Y3Sb2Se (space group P-3m1) | GGA-PBEsol | DOS within ~0.2 eV of E$_{F}$: 0.292 states/eV per atom | Hill shear modulus: 41.77 GPa | E$_{VRH}$: 104.7 GPa | C11: 121.7 GPa | C12: 35.96 GPa | C13: 53.70 GPa
H6 La1 Os1 (space group R$\bar{3}$m), using the ThOsH$_{6}$ cell parameters | r2SCAN+SOC | DOS within ~0.2 eV of E$_{F}$: 0.186 states/eV per atom | maximum atom-resolved spin moment: 0.712 Bohr magnetons | maximum magnitude of the site-projected orbital moment: 0.022 Bohr magnetons
PdCu2Sn2 (space group P-6m2) | AM05 | DOS within ~0.2 eV of E$_{F}$: 0.273 states/eV per atom
Mg2 Pd3 Sb1 (space group P$\bar{3}$m1), -1.2% biaxial strain parallel to (0001) | vdW-DF | DOS within ~0.2 eV of E$_{F}$: 0.346 states/eV per atom | strain-induced change in total energy: 2.853 meV atom⁻¹ | ⟨σ$_{∥}$⟩ (tension positive): -1.960 GPa